First-principles data

- barium copper sulfur fluoride [P4/nmm, no. 129]: r2SCAN+rVV10 shear modulus 32 GPa, Young's modulus 84 GPa
- Tl7AuTi8W8O40F8 [Cm], no spin: r2SCANh density 6.55 g/cm³